Relaxed structures from a DFT study of these cases:
- an O vacancy with added N near the interface of amorphous Hf0.5Zr0.5O2 on amorphous SiO2
- an O vacancy near the interface of amorphous Hf0.5Zr0.5O2 on amorphous SiO2

They can include metastable forms and reference structures, such as a clean host or a free molecule. Learned potentials proposed many of the starting structures, and made any amorphous part.

A periodic cell (Hf20NO149Si35Zr20, charge +3, net moment 2 μB), relaxed in r2SCAN:
225
Lattice="11 0 0 0 11 0 0 0 24.4819" pbc="T T T"
Hf 8.007 7.344 0.047
O 7.002 3.658 0.118
Si 7.971 2.335 0.153
Zr 3.22 10.725 0.209
O 0.666 8.626 0.414
O 1.151 3.256 0.527
O 7.017 1.208 0.926
Hf 4.308 7.59 0.855
O 9.298 2.76 1.031
Zr 10.617 4.668 1.079
O 6.231 7.999 1.242
Hf 10.748 10.243 1.204
O 1.527 0.225 1.299
O 8.709 5.757 1.271
O 9.011 8.666 1.406
Zr 7.259 10.037 1.486
O 3.954 0.82 1.845
O 3.305 9.195 1.944
O 9.09 0.135 2.02
Zr 2.235 2.117 2.006
O 0.578 5.991 2.315
O 4.223 3.287 2.373
O 3.416 6.679 2.445
Hf 5.69 1.889 2.59
O 7.397 2.942 2.928
Hf 7.839 4.928 2.907
O 0.241 9.112 2.944
O 5.818 10.762 2.938
O 0.267 1.706 2.999
Hf 9.29 1.913 3.065
O 9.785 4.165 3.166
Hf 1.711 7.679 3.222
O 1.779 3.666 3.366
O 5.909 5.433 3.424
O 7.599 9.213 3.37
Zr 3.884 4.95 3.511
Zr 9.386 8.312 3.465
Zr 3.721 10.451 3.523
O 2.636 1.085 3.953
O 8.275 6.607 4.031
Zr 0.337 5.081 4.311
O 8.269 0.643 4.433
O 5.499 1.651 4.604
O 2.207 6.025 4.619
O 10.964 7.198 4.557
O 2.813 8.744 4.557
Hf 1.15 2.103 4.912
Zr 6.713 10.211 4.883
O 10.007 2.424 5.223
O 3.898 3.845 5.264
O 7.479 4.389 5.323
O 4.682 10.248 5.327
Zr 6.601 6.269 5.359
O 6.184 8.255 5.432
O 0.336 0.229 5.496
O 9.236 9.036 5.471
O 4.54 6.292 5.582
O 1.265 3.919 5.844
O 10.089 5.329 5.936
Zr 9.314 0.456 6.138
Hf 4.218 8.324 6.126
Hf 4.514 2.173 6.208
Zr 9.935 7.363 6.404
Zr 8.916 3.731 6.47
Hf 2.804 5.208 6.52
O 2.423 1.53 6.598
O 7.39 10.688 6.806
O 7.982 6.649 6.995
Zr 1.249 10.525 7.104
O 0.466 8.469 7.189
O 8.498 1.892 7.294
O 2.873 9.413 7.343
O 6.058 2.824 7.51
O 3.363 6.891 7.684
O 4.733 0.762 7.807
O 3.579 3.757 7.799
O 1.153 5.778 7.846
O 10.425 10.939 7.928
O 5.162 8.755 7.969
Zr 6.856 0.942 8.325
O 9.133 4.408 8.394
O 5.726 5.689 8.424
O 0.519 3.042 8.505
Zr 2.28 2.298 8.611
Hf 1.672 7.669 8.648
O 2.15 0.296 8.909
Hf 7.821 6.03 8.942
Hf 4.03 10.238 8.956
Hf 5.322 3.754 9.157
O 9.782 6.771 9.16
Zr 0.014 4.792 9.297
Hf 4.933 7.352 9.339
O 6.114 10.444 9.62
O 3.19 8.472 9.748
O 8.524 1.032 9.756
O 6.958 7.632 9.788
O 0.45 9.101 9.832
Zr 10.293 10.857 9.928
O 3.702 2.657 10.045
O 7.14 4.432 10.052
O 6.136 2.143 10.214
O 1.048 6.553 10.34
Hf 8.177 2.818 10.687
O 3.709 5.91 10.746
O 0.245 1.193 10.933
O 1.493 4.143 10.902
Zr 10.345 7.712 10.891
O 9.112 9.395 10.858
O 9.934 3.787 10.952
N 4.622 5.071 11.026
Zr 7.07 9.395 11.05
O 5.11 8.403 11.275
O 3.935 10.714 11.269
Hf 4.342 1.649 11.646
O 8.81 6.64 11.763
Hf 0.404 2.828 12.028
Hf 1.875 5.742 12.153
Si 4.146 9.337 12.187
O 7.149 10.943 12.268
O 2.573 2.094 12.528
O 8.102 2.372 12.56
O 0.439 7.119 12.689
O 2.789 8.742 12.844
O 7.125 8.15 12.995
O 5.582 1.882 13.107
Si 7.091 1.271 13.204
Si 8.256 6.969 13.23
O 0.83 4.472 13.445
O 3.245 6.067 13.514
O 5.084 9.702 13.485
O 0.388 1.885 13.794
O 2.174 10.927 13.944
Si 1.931 1.499 13.954
O 7.656 5.747 14.079
O 9.394 7.749 14.101
Si 10.968 7.473 14.246
Si 6.111 8.67 14.224
Si 2.229 9.376 14.275
O 5.345 7.329 14.643
O 0.763 8.807 14.616
O 7.51 0.942 14.71
O 9.579 4.196 14.822
Si 4.26 6.108 14.768
O 4.952 4.643 14.878
Si 0.139 4.624 14.96
O 2.75 2.189 15.124
O 0.296 6.233 15.203
O 7.089 9.402 15.269
Si 8.216 4.898 15.364
O 3.182 9.11 15.531
Si 7.745 10.813 15.825
O 7.13 3.846 15.931
Si 5.524 3.84 16.185
O 0.748 3.87 16.224
O 3.532 6.356 16.195
O 9.309 10.822 16.259
O 4.982 2.323 16.369
O 8.607 5.938 16.542
Si 3.444 1.866 16.552
O 3.215 0.327 16.916
O 0.384 1.316 16.984
Si 3.443 9.746 17.004
O 6.969 0.167 17.183
Si 0.987 2.783 17.417
O 4.97 9.554 17.405
Si 10.048 0.545 17.526
O 4.957 4.594 17.515
O 2.587 2.707 17.636
Si 4.296 6.076 17.606
O 5.585 7.026 17.783
Si 8.931 5.772 18.122
O 2.548 8.985 18.095
Si 6.211 10.18 18.192
O 9.172 1.685 18.296
O 8.903 4.216 18.489
O 10.308 6.524 18.498
O 7.108 8.915 18.662
O 10.332 10.434 18.668
O 0.274 3.199 18.806
O 3.248 6.449 18.774
Si 6.585 7.416 18.983
Si 9.694 2.982 19.126
O 7.82 6.429 19.051
Si 2.649 7.885 19.284
O 5.84 0.038 19.502
O 1.188 7.68 19.846
Si 10.67 7.206 19.921
Si 9.795 10.122 20.169
O 9.791 8.515 20.32
O 5.895 7.242 20.425
O 3.59 8.445 20.499
O 8.315 10.697 20.483
Si 6.863 0.367 20.707
O 9.454 2.842 20.725
O 7.005 1.96 20.873
O 10.47 6.104 21.109
O 10.8 10.858 21.22
Si 4.638 7.556 21.365
Si 8.151 2.763 21.679
O 3.853 6.231 21.85
O 7.624 4.234 22.085
O 6.173 10.8 22.055
O 1.012 7.478 22.605
O 5.283 8.364 22.64
Si 0.339 0.304 22.659
O 0.915 1.837 22.659
Si 10.649 6.541 22.658
O 2.502 4.084 22.867
O 5.092 4.157 22.883
Si 3.781 5.101 23.015
O 1.64 10.257 23.005
O 8.407 1.986 23.107
O 9.389 7.385 23.175
Si 6.057 9.684 23.175
Si 6.593 4.574 23.29
Si 1.882 2.771 23.576
Si 1.524 8.645 23.553
O 10.818 5.327 23.733
O 6.704 6.111 23.698
O 10.352 0.014 23.884
O 7.478 9.343 23.891
O 3.092 8.613 23.98
O 3.001 1.771 24.224
O 3.827 5.897 24.422
O 5.217 10.238 24.471

A periodic cell (Hf20NO149Si35Zr20, charge +1), relaxed in r2SCAN:
225
Lattice="11 0 0 0 11 0 0 0 24.4819" pbc="T T T"
Si 7.967 2.342 0.147
O 6.998 3.652 0.059
Hf 8.009 7.327 0.102
Zr 3.256 10.751 0.207
O 0.668 8.687 0.434
O 1.153 3.265 0.526
O 7.015 1.228 0.924
Hf 4.303 7.608 0.86
O 9.291 2.758 1.023
Zr 10.578 4.65 1.119
O 6.229 7.982 1.212
O 1.568 0.247 1.263
Hf 10.771 10.306 1.265
O 8.667 5.786 1.387
O 9.026 8.683 1.401
Zr 7.269 10.059 1.488
O 3.985 0.854 1.836
O 3.366 9.244 1.916
O 9.054 0.133 2.018
Zr 2.241 2.123 2.015
O 0.577 5.96 2.295
O 4.219 3.337 2.4
O 3.418 6.706 2.438
Hf 5.689 1.928 2.617
O 0.226 1.608 2.948
O 7.389 2.993 2.946
O 0.251 9.13 2.946
O 5.855 10.776 2.944
Hf 9.264 1.918 3.078
Hf 7.849 4.997 3.118
O 9.797 4.133 3.179
Hf 1.708 7.686 3.248
O 7.566 9.141 3.335
O 1.684 3.594 3.369
Zr 9.379 8.296 3.451
Zr 3.767 10.46 3.526
Zr 3.955 5.012 3.568
O 5.928 5.485 3.575
O 2.606 1.048 3.911
O 8.388 6.631 4.199
Zr 0.358 5.058 4.304
O 8.241 0.631 4.419
O 0.015 7.209 4.52
O 2.823 8.759 4.529
O 5.412 1.665 4.581
O 2.209 6.005 4.6
Hf 1.139 2.064 4.9
Zr 6.755 10.113 4.898
O 10.017 2.384 5.191
O 3.874 3.853 5.243
O 4.741 10.181 5.305
O 7.563 4.408 5.355
O 9.252 9.109 5.413
O 0.331 0.195 5.482
O 6.213 8.159 5.48
O 4.455 6.296 5.622
Zr 6.55 6.186 5.745
O 1.255 3.883 5.841
O 10.134 5.325 5.928
Zr 9.314 0.407 6.115
Hf 4.503 2.191 6.244
Hf 4.234 8.311 6.169
Zr 9.97 7.372 6.337
Zr 8.998 3.694 6.494
Hf 2.776 5.189 6.546
O 2.399 1.495 6.57
O 7.395 10.665 6.805
O 8.127 6.812 7.017
Zr 1.256 10.516 7.105
O 0.458 8.463 7.204
O 8.505 1.87 7.259
O 2.861 9.382 7.303
O 6.039 2.781 7.466
O 4.728 0.7 7.739
O 3.557 3.707 7.734
O 1.115 5.776 7.833
O 3.35 6.82 7.78
O 5.994 5.673 7.927
O 10.413 10.927 7.917
O 5.135 8.685 7.981
Zr 6.825 0.981 8.287
O 9.149 4.414 8.368
O 0.499 3.036 8.502
Zr 2.263 2.266 8.597
Hf 1.645 7.66 8.684
O 2.139 0.266 8.878
Hf 7.829 6.066 8.921
Hf 4.072 10.172 8.928
Hf 5.29 3.91 9.171
O 9.773 6.757 9.209
Zr 0.008 4.793 9.308
Hf 4.795 7.169 9.446
O 6.115 10.458 9.594
O 8.509 1.071 9.731
O 3.141 8.521 9.74
O 6.873 7.554 9.829
O 0.419 9.103 9.853
Zr 10.258 10.857 9.913
O 3.684 2.559 9.976
O 7.168 4.483 10.011
O 6.116 2.195 10.224
N 4.477 5.258 10.328
O 0.971 6.546 10.338
Hf 8.138 2.836 10.67
O 3.496 6.144 10.793
O 9.062 9.387 10.821
O 0.228 1.172 10.933
O 1.491 4.128 10.882
Zr 10.319 7.711 10.912
O 9.921 3.777 10.95
Zr 7.02 9.354 10.994
O 5.08 8.422 11.288
O 3.939 10.727 11.286
Hf 4.373 1.662 11.594
O 8.804 6.622 11.802
Hf 0.402 2.828 12.006
Hf 1.94 5.753 12.088
Si 4.132 9.358 12.199
O 7.111 10.902 12.246
O 2.592 2.092 12.514
O 8.097 2.337 12.541
O 0.462 7.126 12.683
O 2.779 8.749 12.855
O 7.109 8.137 13.01
O 5.581 1.866 13.112
Si 7.078 1.237 13.17
Si 8.251 6.974 13.255
O 0.816 4.451 13.423
O 5.059 9.697 13.52
O 3.182 6.051 13.605
O 0.402 1.874 13.782
Si 1.948 1.502 13.926
O 2.176 10.926 13.975
O 7.656 5.765 14.133
O 9.405 7.756 14.107
Si 10.983 7.459 14.226
Si 6.092 8.656 14.225
Si 2.222 9.372 14.281
O 0.763 8.795 14.636
O 7.523 0.906 14.68
O 5.325 7.323 14.669
O 9.573 4.184 14.845
Si 4.234 6.107 14.802
Si 0.144 4.611 14.923
O 4.951 4.651 14.924
O 2.76 2.182 15.117
O 0.285 6.218 15.195
O 7.073 9.376 15.286
Si 8.226 4.9 15.395
O 3.166 9.098 15.551
Si 7.729 10.794 15.808
O 7.136 3.855 15.975
Si 5.528 3.842 16.215
O 0.751 3.863 16.204
O 3.543 6.36 16.252
O 9.286 10.797 16.28
O 4.985 2.325 16.391
Si 3.446 1.86 16.542
O 8.628 5.932 16.582
O 3.236 0.322 16.928
O 0.371 1.307 16.967
Si 3.433 9.737 17.013
O 6.933 0.168 17.155
Si 0.981 2.776 17.388
O 4.953 9.518 17.44
Si 10.04 0.54 17.52
O 2.578 2.692 17.628
O 4.963 4.58 17.561
Si 4.328 6.074 17.639
O 5.641 6.997 17.788
O 2.53 8.992 18.115
Si 8.956 5.772 18.157
Si 6.206 10.176 18.18
O 9.161 1.687 18.28
O 8.894 4.22 18.538
O 10.345 6.502 18.536
O 7.127 8.925 18.645
O 10.352 10.454 18.68
O 0.269 3.19 18.782
O 3.301 6.474 18.818
Si 6.616 7.427 18.991
Si 9.696 2.97 19.125
O 7.866 6.461 19.092
Si 2.668 7.901 19.308
O 5.847 0.035 19.494
O 1.219 7.658 19.885
Si 10.695 7.2 19.957
Si 9.815 10.131 20.18
O 9.826 8.524 20.322
O 5.903 7.274 20.423
O 3.608 8.486 20.511
O 8.323 10.685 20.469
Si 6.873 0.355 20.7
O 9.475 2.803 20.723
O 7.019 1.947 20.858
O 10.472 6.115 21.15
O 10.793 10.879 21.241
Si 4.648 7.579 21.372
Si 8.165 2.746 21.674
O 3.848 6.256 21.833
O 7.635 4.223 22.038
O 6.188 10.783 22.042
O 5.296 8.368 22.649
Si 0.346 0.324 22.684
O 0.927 1.857 22.657
Si 10.633 6.556 22.706
O 1.004 7.484 22.652
O 5.102 4.188 22.827
O 2.505 4.107 22.862
Si 3.788 5.121 23
O 1.645 10.272 22.991
O 8.414 1.976 23.099
Si 6.609 4.581 23.248
O 9.38 7.415 23.201
Si 6.085 9.681 23.183
Si 1.891 2.791 23.583
O 6.75 6.113 23.65
Si 1.52 8.675 23.575
O 10.765 5.328 23.763
O 10.371 0.047 23.914
O 7.499 9.342 23.895
O 3.095 8.632 23.974
O 3.029 1.798 24.2
O 3.851 5.913 24.403
O 5.248 10.259 24.462

A periodic cell (Hf20NO149Si35Zr20, charge +4, net moment 1 μB), relaxed in r2SCAN:
225
Lattice="11 0 0 0 11 0 0 0 24.4819" pbc="T T T"
Si 7.771 2.319 0.107
O 6.84 3.671 0.106
O 0.406 8.808 0.347
O 1.11 3.246 0.542
O 6.824 1.214 0.906
O 9.136 2.739 0.927
Zr 10.436 4.595 0.918
Hf 4.124 7.617 0.884
O 1.603 0.207 1.128
O 8.595 5.729 1.2
O 6.05 8.004 1.205
Hf 10.703 10.457 1.277
O 8.815 8.599 1.382
Zr 7.099 9.98 1.447
O 3.827 0.827 1.813
O 8.857 0.082 1.953
Zr 2.044 2.017 2.073
O 0.458 5.845 2.215
O 3.08 9.011 2.184
O 4.054 3.28 2.509
O 3.287 6.55 2.477
O 0.05 1.361 2.607
Hf 5.551 1.87 2.574
O 7.252 2.94 2.88
Hf 7.742 4.913 2.851
O 0.168 9.113 2.908
O 5.663 10.719 2.907
Hf 9.166 1.861 2.973
O 9.649 4.059 3.05
Hf 1.688 7.718 3.3
Zr 9.295 8.278 3.365
O 7.473 9.162 3.373
O 5.88 5.479 3.467
Zr 3.601 10.397 3.529
Zr 3.927 4.989 3.621
O 1.426 3.377 3.66
O 2.402 0.95 3.916
O 8.264 6.55 4.026
Zr 0.21 5.008 4.065
O 8.178 0.626 4.373
O 10.934 7.136 4.422
O 5.445 1.564 4.601
O 2.116 5.749 4.705
O 2.684 8.623 4.768
Zr 6.591 10.21 4.828
O 10.088 2.363 5.056
Hf 1.211 2.015 5.202
O 3.733 3.694 5.325
O 7.454 4.337 5.28
O 4.574 10.157 5.316
O 9.286 9.003 5.376
Zr 6.635 6.234 5.458
O 6.14 8.213 5.522
O 4.512 6.203 5.566
O 0.35 0.185 5.661
O 10.182 5.181 5.814
Zr 9.285 0.247 6.014
Hf 4.232 8.304 6.23
Hf 4.641 2.143 6.282
Zr 8.941 3.611 6.308
Zr 10.029 7.301 6.279
O 2.668 1.275 6.587
Hf 2.843 5.133 6.578
O 7.335 10.665 6.701
O 1.246 3.431 6.785
O 8.165 6.623 6.915
O 0.559 8.356 7.073
O 8.655 1.786 7.164
Zr 0.988 10.321 7.324
O 6.2 2.826 7.499
O 1.159 5.92 7.539
O 4.976 0.617 7.703
O 3.466 6.831 7.685
O 3.73 3.674 7.937
O 2.795 9.517 7.86
O 9.919 10.418 7.877
O 6.029 5.75 8.127
O 5.116 8.729 8.076
Zr 7.001 0.961 8.212
O 9.3 4.267 8.248
Zr 2.213 2.221 8.387
Hf 1.814 7.66 8.611
O 0.816 0.789 8.727
Zr 0.099 4.884 8.894
Hf 7.976 6.007 8.88
O 9.911 6.749 8.997
Hf 5.444 3.995 9.144
Hf 4.343 10.382 9.094
Hf 5.049 7.202 9.406
O 6.373 10.441 9.602
O 3.293 1.157 9.689
O 8.466 1.194 9.686
O 1.297 3.44 9.689
O 0.599 9.109 9.689
O 7.071 7.525 9.799
Zr 10.217 10.986 9.835
O 7.377 4.321 9.944
O 1.135 6.337 10.068
O 3.199 7.876 10.125
O 5.566 2.335 10.226
O 4.334 5.435 10.259
Hf 8.659 2.891 10.774
Zr 10.536 7.665 10.774
O 9.27 9.355 10.766
O 10.203 4.236 10.972
O 10.518 1.601 11.107
Zr 7.239 9.3 11.062
O 4.292 10.607 11.311
O 5.26 8.333 11.36
Hf 4.234 1.629 11.554
Hf 2.766 6.279 11.585
O 8.95 6.66 11.617
Hf 0.766 3.165 11.663
O 2.172 4.498 11.97
Si 4.375 9.335 12.335
O 7.43 10.845 12.257
O 2.33 1.76 12.446
O 5.679 4.404 12.39
O 0.865 7.142 12.367
O 7.878 2.45 12.463
N 4.784 3.713 12.549
O 2.861 9.175 12.894
O 5.505 1.44 13.029
Si 7.107 1.171 13.13
Si 8.498 6.866 13.147
O 7.412 8.108 13.061
O 3.709 6.583 13.313
O 5.341 9.586 13.612
O 0.612 2.787 13.917
Si 0.363 7.043 13.934
Si 1.756 1.517 13.977
O 7.837 5.645 13.955
O 9.792 7.413 13.952
O 1.268 10.967 14.056
Si 6.45 8.645 14.328
Si 2.054 9.528 14.29
O 0.564 5.491 14.412
O 7.585 0.993 14.653
Si 4.428 6.354 14.743
O 1.105 8.272 14.667
O 9.462 3.864 14.814
O 4.881 4.803 14.887
O 5.733 7.337 14.909
Si 0.052 4.032 14.952
O 2.779 1.893 15.121
Si 8.265 4.844 15.319
O 7.453 9.438 15.29
O 3.102 9.711 15.468
Si 7.929 10.922 15.806
O 7.058 4.026 15.993
O 3.516 6.633 16.058
O 9.491 0.043 16.217
Si 5.452 4.026 16.2
O 4.958 2.495 16.33
O 0.522 3.818 16.447
O 8.877 5.868 16.409
Si 3.471 1.948 16.609
Si 3.517 9.965 17.004
O 5.09 9.693 17.101
O 7.151 0.22 17.181
O 0.548 1.293 17.216
O 3.369 0.53 17.322
O 4.83 4.804 17.481
Si 4.079 6.243 17.548
Si 10.11 0.62 17.609
Si 1.022 2.806 17.628
O 2.623 2.931 17.573
Si 8.944 5.847 18.036
O 5.232 7.268 17.977
O 2.652 9.069 18.005
Si 6.26 10.221 18.07
O 9.25 1.81 18.311
O 10.171 6.784 18.489
O 9.067 4.349 18.57
O 2.887 6.476 18.613
O 7.086 8.927 18.593
O 7.582 6.358 18.682
O 10.205 10.45 18.714
O 0.358 3.188 19.046
Si 6.486 7.466 18.953
Si 9.736 3.064 19.228
Si 2.563 7.975 19.196
O 5.754 0.032 19.375
O 1.09 7.993 19.79
Si 10.615 7.385 19.918
Si 9.653 10.198 20.221
O 3.609 8.409 20.369
O 9.672 8.6 20.439
O 5.997 7.307 20.489
O 8.161 10.745 20.477
Si 6.694 0.387 20.638
O 6.829 1.985 20.794
O 9.32 2.869 20.779
O 10.524 6.204 21.041
Si 4.625 7.559 21.3
O 10.615 10.997 21.258
Si 7.961 2.763 21.643
O 3.826 6.227 21.735
O 5.984 10.797 21.976
O 7.443 4.233 22.061
O 0.808 1.955 22.634
Si 10.637 6.573 22.613
O 5.103 8.392 22.63
Si 0.218 0.429 22.673
O 0.981 7.533 22.666
O 2.334 4.217 22.822
O 4.92 4.172 22.913
O 1.525 10.358 22.934
Si 3.651 5.176 22.954
O 8.155 1.947 23.058
O 9.324 7.333 23.135
Si 5.943 9.686 23.117
Si 6.431 4.585 23.277
Si 1.803 2.871 23.529
O 10.754 5.288 23.622
Si 1.38 8.782 23.585
O 6.567 6.124 23.664
O 7.364 9.321 23.812
O 10.287 0.21 23.952
O 3.019 1.885 23.994
O 2.936 8.781 24.091
O 3.659 6.02 24.335
Hf 7.911 7.346 24.441
O 5.158 10.27 24.447
Zr 3.221 10.946 24.446

A periodic cell (Hf20NO149Si35Zr20, charge +4, net moment 1 μB), relaxed in r2SCAN:
225
Lattice="11 0 0 0 11 0 0 0 24.4819" pbc="T T T"
Si 7.767 2.321 0.109
O 6.845 3.679 0.113
O 0.404 8.805 0.342
O 1.115 3.241 0.541
O 6.819 1.217 0.908
O 9.135 2.739 0.926
Zr 10.443 4.591 0.91
Hf 4.126 7.613 0.886
O 1.602 0.201 1.129
O 8.603 5.729 1.182
O 6.051 8.003 1.204
Hf 10.7 10.454 1.274
O 8.817 8.599 1.378
Zr 7.097 9.979 1.447
O 3.825 0.824 1.818
O 8.853 0.081 1.949
Zr 2.04 2.01 2.078
O 0.459 5.842 2.209
O 3.082 9.008 2.184
O 4.052 3.275 2.514
O 3.288 6.545 2.479
O 0.046 1.356 2.599
Hf 5.549 1.867 2.581
Hf 7.74 4.909 2.821
O 7.252 2.937 2.883
O 0.168 9.11 2.905
O 5.662 10.716 2.91
Hf 9.165 1.858 2.971
O 9.644 4.059 3.044
Hf 1.69 7.715 3.3
Zr 9.297 8.272 3.362
O 7.474 9.158 3.371
O 5.881 5.469 3.459
Zr 3.599 10.393 3.534
Zr 3.926 4.984 3.626
O 1.422 3.371 3.662
O 2.399 0.946 3.922
O 8.261 6.536 4.005
Zr 0.207 5.005 4.059
O 8.178 0.621 4.372
O 10.933 7.133 4.419
O 5.444 1.562 4.61
O 2.113 5.745 4.706
O 2.686 8.616 4.767
Zr 6.591 10.204 4.827
O 10.092 2.358 5.052
Hf 1.216 2.017 5.213
O 3.724 3.688 5.33
O 7.438 4.327 5.304
O 4.574 10.151 5.317
Zr 6.638 6.228 5.438
O 9.288 8.996 5.372
O 6.138 8.208 5.518
O 4.514 6.194 5.562
O 0.355 0.186 5.673
O 10.178 5.18 5.802
Zr 9.289 0.242 6.009
Hf 4.234 8.296 6.229
Hf 4.639 2.143 6.291
Zr 8.943 3.607 6.305
Zr 10.033 7.295 6.28
O 2.671 1.276 6.601
Hf 2.835 5.128 6.581
O 7.341 10.651 6.697
O 1.249 3.432 6.791
O 8.161 6.625 6.906
O 0.555 8.36 7.072
O 8.651 1.782 7.155
Zr 0.983 10.326 7.342
O 6.194 2.815 7.524
O 1.149 5.92 7.541
O 4.981 0.608 7.703
O 3.459 6.829 7.682
O 3.73 3.677 7.945
O 2.792 9.518 7.859
O 9.911 10.425 7.882
O 6.019 5.754 8.143
O 5.115 8.724 8.076
Zr 7.006 0.944 8.204
O 9.307 4.277 8.234
Zr 2.218 2.222 8.403
Hf 1.812 7.663 8.607
O 0.806 0.802 8.738
Zr 0.094 4.887 8.906
Hf 7.971 6.008 8.869
O 9.904 6.753 8.996
Hf 4.338 10.378 9.095
Hf 5.444 3.994 9.157
Hf 5.051 7.205 9.414
O 6.369 10.441 9.609
O 3.295 1.146 9.692
O 8.456 1.2 9.687
O 1.301 3.445 9.701
O 0.595 9.121 9.682
O 7.073 7.524 9.803
Zr 10.208 10.996 9.841
O 7.387 4.312 9.925
O 1.127 6.352 10.07
O 3.195 7.888 10.123
O 5.535 2.364 10.277
O 4.323 5.444 10.276
Hf 8.646 2.887 10.789
Zr 10.528 7.674 10.77
O 9.265 9.361 10.766
O 10.191 4.236 10.967
O 10.497 1.605 11.123
Zr 7.237 9.299 11.071
O 4.284 10.596 11.314
O 5.258 8.325 11.365
Hf 4.239 1.603 11.585
Hf 2.746 6.306 11.598
O 8.956 6.665 11.625
Hf 0.755 3.173 11.67
O 2.114 4.541 11.988
N 5.537 4.483 12.256
Si 4.372 9.325 12.341
O 7.436 10.843 12.261
O 0.849 7.165 12.374
O 2.334 1.782 12.454
O 7.838 2.457 12.47
O 4.671 3.776 12.535
O 2.855 9.172 12.897
Si 7.091 1.163 13.14
O 5.487 1.392 13.055
O 7.409 8.105 13.065
Si 8.495 6.863 13.153
O 3.702 6.595 13.322
O 5.338 9.576 13.617
O 0.612 2.794 13.925
Si 0.353 7.053 13.944
Si 1.755 1.527 13.984
O 7.832 5.635 13.951
O 9.78 7.41 13.972
O 1.271 10.976 14.053
Si 6.451 8.641 14.334
Si 2.05 9.533 14.293
O 0.564 5.503 14.422
O 7.593 0.992 14.658
Si 4.433 6.352 14.743
O 1.094 8.284 14.674
O 9.467 3.868 14.819
O 4.896 4.801 14.877
O 5.738 7.333 14.918
Si 0.056 4.042 14.959
O 2.777 1.899 15.129
Si 8.263 4.842 15.319
O 7.455 9.438 15.292
O 3.101 9.716 15.468
Si 7.933 10.921 15.809
O 7.063 4.015 15.994
O 3.519 6.625 16.059
O 9.495 0.04 16.22
Si 5.457 4.022 16.195
O 4.959 2.493 16.33
O 8.866 5.872 16.409
O 0.529 3.826 16.454
Si 3.473 1.948 16.615
Si 3.52 9.964 17.004
O 5.093 9.691 17.1
O 7.155 0.218 17.185
O 0.549 1.297 17.216
O 3.371 0.529 17.326
O 4.835 4.8 17.476
Si 4.083 6.238 17.548
Si 10.114 0.62 17.611
Si 1.025 2.809 17.632
O 2.627 2.93 17.582
Si 8.943 5.846 18.036
O 5.236 7.263 17.979
O 2.657 9.064 18.003
Si 6.262 10.218 18.07
O 9.252 1.808 18.316
O 10.173 6.782 18.483
O 9.071 4.346 18.563
O 2.892 6.472 18.614
O 7.088 8.924 18.593
O 7.586 6.354 18.694
O 10.21 10.449 18.715
Si 6.489 7.463 18.956
O 0.359 3.187 19.051
Si 9.737 3.063 19.229
Si 2.566 7.972 19.194
O 5.756 0.028 19.375
O 1.091 7.991 19.785
Si 10.616 7.383 19.912
Si 9.655 10.196 20.22
O 3.609 8.406 20.368
O 9.674 8.598 20.436
O 5.999 7.309 20.492
O 8.163 10.744 20.477
Si 6.696 0.387 20.637
O 6.83 1.984 20.791
O 9.32 2.872 20.781
O 10.528 6.202 21.035
Si 4.625 7.559 21.301
O 10.617 10.994 21.257
Si 7.959 2.764 21.644
O 3.829 6.226 21.737
O 5.986 10.799 21.976
O 7.443 4.234 22.063
O 0.811 1.952 22.632
Si 10.643 6.571 22.607
O 5.101 8.394 22.63
Si 0.222 0.426 22.672
O 0.987 7.531 22.661
O 2.339 4.213 22.822
O 4.923 4.171 22.918
O 1.528 10.355 22.933
Si 3.654 5.174 22.956
O 8.148 1.948 23.06
O 9.33 7.332 23.127
Si 5.943 9.688 23.116
Si 6.434 4.589 23.279
Si 1.808 2.866 23.528
O 10.76 5.287 23.614
Si 1.382 8.779 23.583
O 6.568 6.129 23.661
O 7.366 9.323 23.809
O 10.288 0.211 23.949
O 3.023 1.878 23.99
O 2.937 8.777 24.093
O 3.66 6.017 24.337
Hf 7.917 7.351 24.431
O 5.161 10.27 24.448
Zr 3.222 10.942 24.449
